Simulation summary

According to CCSD(T)//ωB97X-D3(BJ), gaseous RhO2 (name: rhodium dioxide) has an adiabatic electron affinity of 2.70 eV.
At the ωB97M-V//ωB97X-D3(BJ) level, gaseous La(tBu)2 (name: bis(tert-butyl)lanthanum) (remark: not checked against measurements) shows an adiabatic electron affinity (the anion is rearranged) of 0.63 eV.
According to PBE0-D3(BJ)//ωB97X-D3(BJ), gaseous S(NEt2)2 (name: bis(diethylamido)sulfur) (remark: not checked against measurements; the ion is at best metastable) has an adiabatic electron affinity (the anion is in loosely held pieces) of -0.31 eV and an anion vertical detachment energy (the anion is in loosely held pieces) of 1.92 eV.
According to ωB97M-V//ωB97X-D3(BJ), gaseous W(CO)3(py) (name: tricarbonyl(pyridine)tungsten) (remark: not checked against measurements) has an adiabatic electron affinity of 1.72 eV.